Y5Ag2 (C2/c) by DFT-r2SCAN -> mean Y Bader volume 23.4 Å3, mean Ag Bader volume 42.3 Å3
SrAl2(P2O7)2 (P-1) by DFT-r2SCAN -> mean Sr Bader volume 17.8 Å3, mean Al Bader volume 3.2 Å3, mean P Bader volume 2.7 Å3, mean O Bader volume 14.6 Å3
Y2Ta4Al3N3 (C2/c) by DFT-r2SCAN -> mean Y Bader volume 14.6 Å3, mean Ta Bader volume 16.4 Å3, mean Al Bader volume 18.7 Å3, mean N Bader volume 11.1 Å3
Cu2GaTeSe2 (Cc) by DFT-r2SCAN -> mean Cu Bader volume 15.4 Å3, mean Ga Bader volume 15.8 Å3, mean Te Bader volume 33.9 Å3, mean Se Bader volume 28.4 Å3
GeSe (R-3m) by r²SCAN+rVV10 -> mean Ge Bader volume 17.4 Å3, mean Se Bader volume 30.1 Å3
Sr3Ag2Sc2O5S2 (I4/mmm) by DFT-r2SCAN -> mean Ag Bader volume 18.5 Å3, mean Sr Bader volume 17.3 Å3, mean Sc Bader volume 8.5 Å3, mean O Bader volume 14.7 Å3, mean S Bader volume 24.9 Å3
(NH4)2PuCl6 (Fm-3m) by r²SCAN+rVV10 -> mean N Bader volume 15.9 Å3, mean H Bader volume 3.1 Å3, mean Pu Bader volume 17.6 Å3, mean Cl Bader volume 31.1 Å3
Cs3Cd2F7 (I4/mmm) by DFT-r2SCAN -> mean Cs Bader volume 33.8 Å3, mean Cd Bader volume 13.9 Å3, mean F Bader volume 15.3 Å3
Mg2NbRh4In (P4/mmm) by DFT-r2SCAN -> mean Mg Bader volume 5.1 Å3, mean Nb Bader volume 13.2 Å3, mean Rh Bader volume 20.9 Å3, mean In Bader volume 16.2 Å3
Mg6InBi5 (P-1) by r²SCAN+rVV10 -> mean Mg Bader volume 8.3 Å3, mean In Bader volume 40.0 Å3, mean Bi Bader volume 47.1 Å3
Ca2AuO2Cl (R-3m) by DFT-r2SCAN -> mean Ca Bader volume 12.7 Å3, mean Au Bader volume 28.2 Å3, mean O Bader volume 15.3 Å3, mean Cl Bader volume 29.0 Å3
ZrS2 (Fd-3m) by DFT-r2SCAN -> mean Zr Bader volume 12.3 Å3, mean S Bader volume 29.6 Å3
SrMg7Al5 (Imm2) by DFT-r2SCAN -> mean Sr Bader volume 21.0 Å3, mean Mg Bader volume 9.8 Å3, mean Al Bader volume 36.1 Å3
Y2MgFeC (P4/mmm) by DFT-r2SCAN -> mean Y Bader volume 18.0 Å3, mean Mg Bader volume 24.2 Å3, mean Fe Bader volume 21.8 Å3, mean C Bader volume 15.4 Å3
Lu2Sn2O7 (Fd-3m) by DFT-r2SCAN -> mean Lu Bader volume 12.1 Å3, mean Sn Bader volume 9.9 Å3, mean O Bader volume 13.2 Å3
Ta4Nb3Zn (P4/mmm) by DFT-r2SCAN -> mean Ta Bader volume 18.3 Å3, mean Nb Bader volume 17.1 Å3, mean Zn Bader volume 15.4 Å3
Li3CeBi2 (P-3m1) by DFT-r2SCAN -> mean Li Bader volume 4.1 Å3, mean Ce Bader volume 24.6 Å3, mean Bi Bader volume 54.2 Å3
C10H9BrN2O3 (P-1) by r²SCAN+rVV10 -> mean C Bader volume 9.1 Å3, mean H Bader volume 5.4 Å3, mean O Bader volume 16.9 Å3, mean N Bader volume 12.0 Å3, mean Br Bader volume 33.9 Å3
Sc11Ir4Ga9 (Cmmm) by DFT-r2SCAN -> mean Sc Bader volume 11.5 Å3, mean Ir Bader volume 24.8 Å3, mean Ga Bader volume 23.7 Å3
MgIr5Al4 (P4/mmm) by DFT-r2SCAN -> mean Mg Bader volume 4.7 Å3, mean Ir Bader volume 23.0 Å3, mean Al Bader volume 4.1 Å3
Li6NiCo(CO3)2(PO4)2 (Pm) by r²SCAN+U -> mean Li Bader volume 3.4 Å3, mean Ni Bader volume 9.1 Å3, mean Co Bader volume 9.3 Å3, mean C Bader volume 3.4 Å3, mean P Bader volume 2.7 Å3, mean O Bader volume 14.9 Å3
ordered BaIn0.75Al0.25 (Pmm2) by DFT-r2SCAN -> mean Ba Bader volume 34.8 Å3, mean In Bader volume 47.6 Å3, mean Al Bader volume 43.2 Å3
KCdInCl4 (P21/m) by r²SCAN+rVV10 -> mean K Bader volume 21.3 Å3, mean Cd Bader volume 19.1 Å3, mean In Bader volume 30.1 Å3, mean Cl Bader volume 34.2 Å3
Y3Co4Al4 (I-43m) by DFT-r2SCAN -> mean Y Bader volume 16.6 Å3, mean Co Bader volume 22.5 Å3, mean Al Bader volume 13.3 Å3
ScMgPdPt (F-43m) by DFT-r2SCAN -> mean Sc Bader volume 10.1 Å3, mean Mg Bader volume 5.5 Å3, mean Pd Bader volume 23.0 Å3, mean Pt Bader volume 28.2 Å3
Ba2Ni2Sb2N (C2/m) by DFT-r2SCAN -> mean Ba Bader volume 27.5 Å3, mean Ni Bader volume 15.9 Å3, mean Sb Bader volume 34.0 Å3, mean N Bader volume 14.1 Å3
SrCo4Al8 (I4/mmm) by DFT-r2SCAN -> mean Sr Bader volume 16.1 Å3, mean Co Bader volume 19.8 Å3, mean Al Bader volume 11.9 Å3
Sr2Rh2As (C2/c) by DFT-r2SCAN -> mean Sr Bader volume 19.3 Å3, mean Rh Bader volume 25.2 Å3, mean As Bader volume 24.3 Å3
KCoNp2S4 (Cmcm) by DFT-r2SCAN -> mean K Bader volume 20.9 Å3, mean Co Bader volume 13.8 Å3, mean Np Bader volume 20.9 Å3, mean S Bader volume 29.1 Å3
Mg6MnPt5 (Immm) by DFT-r2SCAN -> mean Mg Bader volume 5.3 Å3, mean Mn Bader volume 16.8 Å3, mean Pt Bader volume 28.2 Å3
Zr6Rh5Au (Immm) by DFT-r2SCAN -> mean Zr Bader volume 13.8 Å3, mean Rh Bader volume 22.2 Å3, mean Au Bader volume 24.1 Å3
Bi3OTe3 (P63/m) by r²SCAN+rVV10 -> mean Bi Bader volume 27.4 Å3, mean O Bader volume 15.5 Å3, mean Te Bader volume 41.9 Å3